Calculated properties

Crystal; Symmetry; Theory; Result
Ca2SiSe4; Pnma; r2SCAN; "density 3.55 g/cm3; energy above the convex hull of competing phases -1 meV per atom; cohesive energy 4.26 eV atom⁻¹"
IrSbTe; P213; Boltzmann equation in r2SCAN; "off-diagonal fraction κOD/κL at 300 K (BTE, r2SCAN) 0.39 %; max-to-min anisotropy ratio of the phonon thermal conductivity at 300 K from r²SCAN BTE calculations 1.00; smallest eigenvalue of the κL tensor at 300 K (r2SCAN-BTE) 17.75 W/m·K; mean ratio of phonon line width to phonon frequency at 300 K (DFT-BTE, r2SCAN) 0.17 %; average κL at 300 K (BTE, r2SCAN) 17.75 W/m·K"